Simulation summary

the reaction NiCp(NO)* → Ni(cyclo[CCHCHCHCH])(NO)* + H* on Ni-terminated δ-Ni2Si(100) (axes b < a < c) precovered with 7.6 H per nm², 1.05 nm² cell by harmonic transition-state theory on r2SCAN+rVV10//rev-vdW-DF2 (remark: the same calculation in rev-vdW-DF2 missed its lab check on clean surfaces' barriers; the barrier may be too high, as the path starts above the reactants' lowest state; the layer rearranges into a higher form than its reference, and a lower one may exist; may be too fast, as any rise to the separated fragments isn't counted) -> log10 of the unblocked reaction probability per gas-surface encounter at 300 °C (no blocking by the layer) 0.0
SiI2* → SiI* + I* on Si-terminated TaSi2(10-12) with 15.7 Si/nm² preadsorbed, slab area 1.53 × 10⁻¹⁴ cm² per cell by harmonic transition-state theory on rev-vdW-DF2 (remark: this method missed its lab check on clean surfaces' barriers; the barrier may be too high, as the path starts above the reactants' lowest state; counts from the reactant's rearranged layer; the top may be too high, as its layer is in a higher form than the reactant's; the layer is metastable) -> common logarithm of the reaction probability per molecule striking the surface from the gas at 300 °C 0.0
dissociation of adsorbed MoF6 into adsorbed MoF5 and F on CO-precovered Mo(110) (10.7 CO per nm²), slab area 1.12 × 10⁻¹⁴ cm² per cell by harmonic transition-state theory on r2SCAN+rVV10//rev-vdW-DF2 (remark: the same calculation in rev-vdW-DF2 missed its lab check on clean surfaces' barriers; any barrier to entering the layer is left out; may be too fast, as any rise to the separated fragments isn't counted) -> log10 of the unblocked reaction probability per gas-surface encounter at 300 °C (no blocking by the layer) 0.0
the reaction HCOOH* → HCOO* + H* on Ir(111) precovered with 1.9 (MeCp) per nm², 1.61 nm² cell by harmonic transition-state theory on rev-vdW-DF2 (remark: this method missed its lab check on clean surfaces' barriers; any barrier to entering the layer is left out) -> log10 of the unblocked reaction probability per gas-surface encounter at 300 °C (no blocking by the layer) 0.0